Calculated properties

La4Ti9Si4O30 (C2/m) by r²SCAN -> largest atomic magnetic moment 0.68 μB, volume magnetization μ_0M 0.00 T, Fermi-level spin polarization magnitude 0.00 %, energy change from FM to the most stable non-FM ordering -9 meV per magnetic atom
NaCl-type YSe by r²SCAN -> ρ_calc 5.84 g/cm3, formation energy ΔE_cp relative to the most competing phases -27 meV/atom, cohesive energy E_c 5.33 eV/atom, density of states at the Fermi level 0.50 per eV per atom
tetragonal Hg₂GeTe₄ (I-42m, no. 121), neutral vacancy on the Ge sublattice by r2SCAN+rVV10 -> vacancy-induced change in total magnetic moment 0.00 μB
tetragonal ZnGd₂ (I4/mmm, no. 139), (001) surface plane by RPBE -> ΔE_ads(OH) at the RPBE level -1.90 eV, E_ads(Cl) from RPBE -2.58 eV, RPBE ΔΔE_ads (Cl − OH) -0.682 eV
tetragonal BeHg₃Te₄ (I-42m, no. 121) by r²SCAN -> V/N 31.6 Å^3/atom
rhombohedral WLa₆O₁₂ (R-3, no. 148) by PBEsol -> total magnetic moment per atom 0.00 μB/atom
Zn2InSbO6 (R3), (11-20) surface, against: water by band alignment (HSE06, as a correction to r2SCAN+rVV10) -> height of the HSE06 conduction band edge above the water reduction level at pH 7 -1.26 eV, depth of the valence band edge below the water oxidation level at pH 7 with the HSE06 hybrid functional 3.18 eV, min(HER margin, OER margin) at pH = 7 from HSE06 -1.26 eV
Nd5GaBi3 (P63/mcm) by r2SCAN+rVV10 -> shear modulus 42 GPa, Young's modulus of elasticity 102 GPa
Na2LaIO6 (R-3) by HSE06 -> V/N 13.8 Å^3/atom
NaErGeO4 (Pnma) by r²SCAN -> B_0 101 GPa
orthorhombic IrSr₂O₅ (Pnma, no. 62) by r²SCAN -> B_0 100 GPa
tetragonal AuTa (P4/mmm, no. 123) by RPA on RPBE's orbitals, for r2SCAN's lowest face -> E_surf (RPA) 2.16 J/m²
rhombohedral Hf₃Li₄S₈ (R-3m, no. 166), (0001) surface plane by band alignment in G0W0 (on r2SCAN's bands) -> ionisation energy of the most stable surface (G₀W₀) 5.16 eV, EA (G0W0) 3.22 eV
NdIr3 (R-3m), (0001) surface by r²SCAN -> WF 2.82 eV
orthorhombic AlReSc (Imma, no. 74), (121) surface plane by r²SCAN -> WF 3.96 eV
tetragonal AlHg₂LiSe₄ (I-4, no. 82) by r2SCAN+rVV10 -> total magnetic moment per atom 0.00 μB/atom
monoclinic Ti₃Ba₃O₈ (C2/m, no. 12), element: H by r²SCAN -> avg. E_bind per interstitial H atom 1.34 eV, volume expansion upon H insertion -0.8 %
Nb5N6 (P63/mcm), dilute Ir solute by r²SCAN -> E_sol(Ir) 2.67 eV, dissolution energy of iridium at saturation 2.94 eV, misfit volume of Ir -0.6 Å3
trigonal ReZr₅Ba₂₄O₃₆ (P-3, no. 147) by r²SCAN -> ρ_calc 6.22 g/cm3, formation energy ΔE_cp relative to the most competing phases 53 meV/atom, cohesive energy E_c 5.85 eV/atom
tetragonal Sn₇Be₁₆MoGe₈As₃₂ (P-4, no. 81) by HSEsol (remark: the magnetic order is undecided) -> total magnetic moment per atom 0.03 μB/atom
monoclinic TiCu₂Se₃ (C2/m, no. 12) by r2SCAN+rVV10 -> total magnetic moment per atom 0.00 μB/atom
cubic InCu₆O₈ (Fm-3m, no. 225) by r²SCAN -> largest atomic magnetic moment 0.54 μB, volume magnetization μ_0M 0.05 T, Fermi-level spin polarization magnitude 5 %, energy change from FM to the most stable non-FM ordering -44 meV per magnetic atom
ZnBe2Se3 (Cc) by r²SCAN -> ρ_calc 4.69 g/cm3, formation energy ΔE_cp relative to the most competing phases 14 meV/atom, cohesive energy E_c 3.67 eV/atom
rhombohedral Ir₃Mg₂Si (R-3m, no. 166), (0001) surface plane by the study of adsorption in HSE06 (starting from r2SCAN's structures) -> HSE06 adsorption energy of H -0.67 eV, ΔE_ads(CO) at the HSE06 level -2.248 eV, ΔE_ads(H) − ΔE_ads(CO) (HSE06) 1.58 eV